calcium difluoride (space group I4/mmm, #139), under -2% of biaxial strain in the (001) plane; HSE; calculated maximum gap around the Fermi energy 9.570 eV; calculated energy gap between occupied and unoccupied states 9.570 eV; vs measured: unstrained CaF2 (Fm-3m): band gap = 12.5 eV